First-principles data

According to r²SCAN, the point defect B_N (next to 3 Hf and 3 Ti) in C1 Hf2 N4 Ti3 [R3̄m] (8.33% B) has an a-axis length of 3.123 Å, a c-axis length of 37.85 Å, a ⟨d⟩ from the doped site to its 6 NNs of 2.224 Å and a relative change in volume per atom of 1.162 %.
According to GGA-PBE, half-Heusler MnCoSb [F-43m] has an a-axis length of 5.828 Å, a mass per unit volume of 7.905 g/cc, a mean NN distance of 2.524 Å and a shortest interatomic distance of 2.524 Å. Measurements on it find a = 5.9 Å (cubic fluorite-like).
According to GGA-PBEsol, the point defect Sn_Bi in Bi1 In1 [P4/nmm] (25% Sn) has an a-axis length of 4.869 Å, a c-axis length of 4.729 Å, a ⟨d⟩ from the doped site to its 4 NNs of 3.190 Å and a relative change in volume per atom of -3.824 %.
According to PBE+D3(BJ), the point defect As_Se (site 7 of 7) in ordered MoS₀.₂₅Se₁.₇₅ [P3m1] (1 in 21) has an a-axis length of 3.261 Å, a c-axis length of 25.10 Å, a ⟨d⟩ from the doped site to its 3 NNs of 2.531 Å and a relative change in volume per atom of -0.481 %.
At the PBE+D3(BJ) level, the point defect P_Se in ordered AlSe₀.₅S₀.₅ [P6̄m2] (12.5% P) shows an a-axis length of 3.655 Å, a c-axis length of 15.68 Å, a ⟨d⟩ from the doped site to its 3 NNs of 2.295 Å and a relative change in volume per atom of -0.907 %.
According to DFT-LDA, O substituting for N (site 8 of 8) in WMo3N4 [P3m1] (4.17% O) has an a-axis length of 2.819 Å, a c-axis length of 22.59 Å, a ⟨d⟩ from the doped site to its 6 NNs of 2.216 Å and a relative change in volume per atom of 0.208 %.
At the GGA-PBEsol level, Al3 As6 Ga2 In1 [P1] shows an a-axis length of 4.060 Å, a b lattice parameter of 7.034 Å and a c-axis length of 10.74 Å.
At the GGA-PBEsol level, S3 Si1 Zn1 [Cc] shows an a-axis length of 6.188 Å, a b lattice parameter of 11.11 Å, a c-axis length of 6.053 Å, a mass per unit volume of 3.104 g/cc, a mean NN distance of 2.138 Å and an interaxial angle β in the conventional cell of 102.8 degrees.
According to PBE+D3(BJ), CdI2-type HfS₂ has an a-axis length of 3.606 Å and a c-axis length of 5.769 Å. In experiments on it, a = 3.623 Å.
At the GGA-PBEsol level, ordered AlAs₀.₇₅Sb₀.₂₅ [Cm] (under +1.2% of biaxial strain in the (10-10) plane (on the ordered crystal's own axes)) shows an a-axis length of 7.052 Å, a b lattice parameter of 4.149 Å and a c-axis length of 13.78 Å.
At the GGA-PBEsol level, the point defect Pb_Sr in Hf1 O6 Ru1 Sr2 [I4/m] (1 in 6) shows an a-axis length of 5.620 Å, a c-axis length of 8.058 Å, a ⟨d⟩ from the doped site to its 12 NNs of 2.844 Å and a relative change in volume per atom of 0.295 %.
At the rev-vdW-DF2 level, Cr substituting for W in WSnSe4 [P-6m2] (1 in 4) (remark: doubtful) shows an a-axis length of 3.505 Å, a c-axis length of 12.90 Å, a ⟨d⟩ from the doped site to its 6 NNs of 2.527 Å and a relative change in volume per atom of -0.968 %.